Computed values

Task: estimate the r2SCAN result for As$_{2}$CoFeTi$_{2}$ (Immm).
Answer: crystal density 7.00 g/cm³, ΔE vs. competing phases 111 meV per atom, atomisation energy per atom 4.76 eV per atom and Fermi-level density of states 0.65 per eV per atom